At the DFT-r2SCAN level, interstitial palladium atom at a 30° Shockley partial dislocation in Ge (Fd-3m) (Burgers vector 1/6⟨112⟩, line along ⟨110⟩, glide plane (111), core structure: glide set, with its core atoms paired along the line, one defect per 16.1 Å of line) shows a distance from Pd to its nearest atom (in the bulk, charge 0) of 2.47 Å, a Löwdin charge of Pd (in the bulk, charge 0) of 0.37 e and a relaxation volume (in the bulk, charge 0) of 15.0 Å³.